crystal; method; result
P6/mmm YB2(10-10) on P63/mmc InGaO3(0001); r²SCAN+rVV10; "shortest nearest-neighbour distance across the interface 1.29 angstrom; interface dipole (ID) 0.18 eV"
Nb3Sn on F-terminated diamond(110); r²SCAN; interface energy E_int -2.97 J/m2